DFT results

## germanium (Ge) (Fd-3m), recoiling Ge atom, single 11.9 eV recoil event, 4 Ge nearest neighbours, 144-atom supercell at 0 K, initial velocity ~3° from [111] and 3° from the vector to one of those neighbours, aimed to miss the Ge atom 2.5 Å ahead by 0.1 Å
r²SCAN molecular dynamics results
distance of the primary knock-on atom (PKA) from its initial position at 7.06 fs: 0.39 Å
distance of the primary knock-on atom (PKA) from its initial position at 9.18 fs: 0.50 Å
distance of the primary knock-on atom (PKA) from its initial position at 13.87 fs: 0.72 Å
distance of the primary knock-on atom (PKA) from its initial position at 20.29 fs: 0.90 Å
distance of the primary knock-on atom (PKA) from its initial position at 26.59 fs: 0.94 Å
distance of the primary knock-on atom (PKA) from its initial position at 41.08 fs: 0.84 Å

## silicon carbide (SiC) (P63mc), recoiling Si atom, polytype 4H, site: one of the inequivalent positions, coordination: 4 C, cell: 192 atoms at 0 K, recoil direction: [0.71 0.07 -0.78 1], angle to bonded-neighbor direction: 22°, impact parameter: 0.7 Å to C lying 1.8 Å ahead, recoil energy: 67.5 eV, one run
r²SCAN molecular dynamics results
distance of the primary knock-on atom (PKA) from its initial position at 36.79 fs: 3.34 Å
distance of the primary knock-on atom (PKA) from its initial position at 55.82 fs: 3.38 Å
distance of the primary knock-on atom (PKA) from its initial position at 82.1 fs: 3.67 Å
distance of the primary knock-on atom (PKA) from its initial position at 123.38 fs: 4.31 Å
distance of the primary knock-on atom (PKA) from its initial position at 183.56 fs: 4.19 Å
distance of the primary knock-on atom (PKA) from its initial position at 277.49 fs: 4.04 Å

## aluminium oxide (Al2O3), recoiling O atom, corundum lattice, 190-atom box at 0 K, 35.7 eV transferred to an atom with 4 bonds to Al, knocking it away from a bond partner roughly 3° off their bond line, 45° from heading straight at a bonded atom, inclined 60° to the c-axis, O atom 4.5 Å ahead lying 1.0 Å off the initial line of flight, single simulation
r²SCAN molecular dynamics results
distance of the primary knock-on atom (PKA) from its initial position at 2.71 fs: 0.55 Å
distance of the primary knock-on atom (PKA) from its initial position at 3.81 fs: 0.77 Å
distance of the primary knock-on atom (PKA) from its initial position at 5.52 fs: 1.08 Å
distance of the primary knock-on atom (PKA) from its initial position at 8.69 fs: 1.56 Å
distance of the primary knock-on atom (PKA) from its initial position at 12.51 fs: 2.07 Å
distance of the primary knock-on atom (PKA) from its initial position at 18.45 fs: 2.83 Å

## magnesia (MgO) (Fm-3m), recoiling Mg atom, single 67.5 eV recoil event, 6 O nearest neighbours, 184-atom supercell at 0 K, initial velocity ~3° from [111] and 52° from the vector to one of those neighbours, aimed to miss the O atom 3.6 Å ahead by 0.2 Å
r²SCAN molecular dynamics results
distance of the primary knock-on atom (PKA) from its initial position at 3.41 fs: 0.78 Å
distance of the primary knock-on atom (PKA) from its initial position at 4.89 fs: 1.11 Å
distance of the primary knock-on atom (PKA) from its initial position at 6.91 fs: 1.55 Å
distance of the primary knock-on atom (PKA) from its initial position at 10.08 fs: 2.20 Å
distance of the primary knock-on atom (PKA) from its initial position at 15.48 fs: 2.84 Å
distance of the primary knock-on atom (PKA) from its initial position at 22.85 fs: 3.05 Å

## tungsten disulphide (WS2), recoiling S atom, 2H polytype, bonded to 3 W, 150-atom cell at 0 K, at r2SCAN+rVV10's lattice, kicked about 3° off the line of one of its bonds, away from that neighbour, 98° from pointing at a bonded neighbour, 133° from the c axis, on a line that passes 0.3 Å from the S atom 4.8 Å ahead, one trajectory after a recoil of 9.95 eV
r²SCAN molecular dynamics results
distance of the primary knock-on atom (PKA) from its initial position at 442.77 fs: 4.25 Å
distance of the primary knock-on atom (PKA) from its initial position at 665.71 fs: 4.25 Å

## silicon nitride (Si3N4), recoiling N atom, β-Si3N4-type cell of 182 atoms at 0 K, single simulation with 15.7 eV transferred to an atom on a triad axis and bound to 3 Si atoms, momentum transfer ∥ [-0.17 -0.01 0.19 -1], 70° from the direction toward a bonded atom, along a line at a perpendicular distance of 1.2 Å from the N atom 3.8 Å in front
r²SCAN molecular dynamics results
distance of the primary knock-on atom (PKA) from its initial position at 2.29 fs: 0.33 Å
distance of the primary knock-on atom (PKA) from its initial position at 3.83 fs: 0.55 Å
distance of the primary knock-on atom (PKA) from its initial position at 5.4 fs: 0.75 Å
distance of the primary knock-on atom (PKA) from its initial position at 7.89 fs: 1.05 Å
distance of the primary knock-on atom (PKA) from its initial position at 11.66 fs: 1.42 Å
distance of the primary knock-on atom (PKA) from its initial position at 18.05 fs: 1.80 Å

## aluminum nitride (AlN) (P63mc), recoiling N atom, wurtzite phase, 20.6 eV PKA bonded to 4 Al, 192 atoms, T = 0 K, launched ~3° off [11-20] and 38° off the vector to a bonded neighbor, aimed to miss the N atom 3.1 Å ahead by 0.2 Å, one MD run
r²SCAN molecular dynamics results
distance of the primary knock-on atom (PKA) from its initial position at 292.53 fs: 3.67 Å

## carbon (C) (Fd-3m), recoiling C atom, single 61.6 eV recoil event, 4 C nearest neighbours, 184-atom supercell at 0 K, initial velocity ~3° from [110] and 37° from the vector to one of those neighbours, aimed to miss the C atom 2.5 Å ahead by 0.1 Å
r²SCAN molecular dynamics results
distance of the primary knock-on atom (PKA) from its initial position at 24.48 fs: 3.55 Å
distance of the primary knock-on atom (PKA) from its initial position at 35.74 fs: 3.77 Å
distance of the primary knock-on atom (PKA) from its initial position at 54.3 fs: 4.01 Å
distance of the primary knock-on atom (PKA) from its initial position at 81.19 fs: 4.14 Å
distance of the primary knock-on atom (PKA) from its initial position at 121.4 fs: 3.67 Å
distance of the primary knock-on atom (PKA) from its initial position at 180.97 fs: 3.84 Å

## molybdenum(IV) sulfide (MoS2), recoiling S atom, 2H polytype, coordinated by 3 Mo, 150-atom supercell, T = 0 K, r2SCAN+rVV10 lattice parameters, recoil direction about 3° from [000-1] and 128° from the direction to a bonded neighbor, impact parameter 0.2 Å with the Mo atom 4.7 Å ahead, single trajectory at a recoil energy of 8.29 eV
r²SCAN molecular dynamics results
distance of the primary knock-on atom (PKA) from its initial position at 39.35 fs: 1.82 Å
distance of the primary knock-on atom (PKA) from its initial position at 60.58 fs: 2.04 Å
distance of the primary knock-on atom (PKA) from its initial position at 87.12 fs: 2.03 Å
distance of the primary knock-on atom (PKA) from its initial position at 134.9 fs: 2.01 Å
distance of the primary knock-on atom (PKA) from its initial position at 198.6 fs: 2.41 Å
distance of the primary knock-on atom (PKA) from its initial position at 294.15 fs: 2.09 Å

## SiGe (F-43m), recoiling Si atom, bonded to 4 Ge, 144-atom cell at 0 K, kicked about 3° off [110], 38° from pointing at a bonded neighbour, on a line that passes 0.2 Å from the Si atom 3.9 Å ahead, one trajectory after a recoil of 20.6 eV
r²SCAN molecular dynamics results
distance of the primary knock-on atom (PKA) from its initial position at 36.79 fs: 3.24 Å
distance of the primary knock-on atom (PKA) from its initial position at 55.46 fs: 4.50 Å
distance of the primary knock-on atom (PKA) from its initial position at 82.93 fs: 5.54 Å
distance of the primary knock-on atom (PKA) from its initial position at 124.53 fs: 4.53 Å
distance of the primary knock-on atom (PKA) from its initial position at 187.96 fs: 4.90 Å
distance of the primary knock-on atom (PKA) from its initial position at 275.71 fs: 6.44 Å

## hafnium dioxide (HfO2), recoiling O atom, monoclinic baddeleyite structure, axes a < b < c, β = 99°, bonded to 3 Hf, 192-atom cell at 0 K, kicked along [-1 -0.35 0.36], 68° from pointing at a bonded neighbour, on a line that passes 0.8 Å from the Hf atom 3.5 Å ahead, one trajectory after a recoil of 35.7 eV
r²SCAN molecular dynamics results
distance of the primary knock-on atom (PKA) from its initial position at 2.71 fs: 0.56 Å
distance of the primary knock-on atom (PKA) from its initial position at 3.8 fs: 0.78 Å
distance of the primary knock-on atom (PKA) from its initial position at 5.46 fs: 1.11 Å
distance of the primary knock-on atom (PKA) from its initial position at 8.33 fs: 1.65 Å
distance of the primary knock-on atom (PKA) from its initial position at 12.68 fs: 2.35 Å
distance of the primary knock-on atom (PKA) from its initial position at 18.58 fs: 2.78 Å

## silicon dioxide (SiO2), recoiling O atom, α-quartz type, PKA coordinated by 2 Si, 180-atom supercell, 0 K, recoil direction [-0.78 1 -0.22 -0.16], 89° from the direction to a bonded neighbor, impact parameter 0.8 Å with the O atom 3.5 Å ahead, PKA energy 13.1 eV, single trajectory
r²SCAN molecular dynamics results
distance of the primary knock-on atom (PKA) from its initial position at 2.68 fs: 0.34 Å
distance of the primary knock-on atom (PKA) from its initial position at 4.48 fs: 0.55 Å
distance of the primary knock-on atom (PKA) from its initial position at 6.29 fs: 0.76 Å
distance of the primary knock-on atom (PKA) from its initial position at 8.17 fs: 0.96 Å
distance of the primary knock-on atom (PKA) from its initial position at 12.3 fs: 1.34 Å
distance of the primary knock-on atom (PKA) from its initial position at 18.78 fs: 1.77 Å